First-principles data

## Al3SnGd (I4mm), on the lattice of GdGaAl3
PBEsol results
lowest q = 0 optical phonon frequency ν_opt (minus sign if imaginary): 77.79 cm⁻¹

## Mg6PtIn2 (P-62m)
MACE-MPA-0 (machine-learned potential) results
V/N: 22 Å3/atom

## InSbS3 (C2/m), +0.5% biaxial strain in the (100) plane
v2-sregTM results
calculated energy band gap: 1.2 eV

## AlCsSi (P-6m2)
WC results
V/N: 32 Å3/atom

## ordered Mg0.75Cd0.25S0.25Se0.25Te0.5 (Cm), at 1 GPa
HSE06 results
calculated energy band gap: 2.4 eV

## wurtzite AlN
PET-OMAD-S (machine-learned potential) results
polycrystalline shear modulus in the Voigt-Reuss-Hill approximation: 117.1 GPa
E_Hill: 292.1 GPa
C11: 370.1 GPa
C12: 130.8 GPa
C13: 93.82 GPa
C33: 362.1 GPa
experiment: shear modulus = 130.8 GPa, Young's modulus = 308 GPa (ceramic, 298 K, dense), C11 = 410.5 GPa (single crystal, ultrasonic pulse-echo), C12 = 149 GPa, C13 = 100 GPa, C33 = 395 GPa (wurtzite)

## Zn3Mg3Se4Te2 (P3m1)
r2SCAN results
V/N: 27 Å3/atom

## Ga2AgMg6 (P-62m)
TPSS results
remark: doubtful: it includes the strain energy of another functional's geometry
heat of formation: -0.1 eV atom⁻¹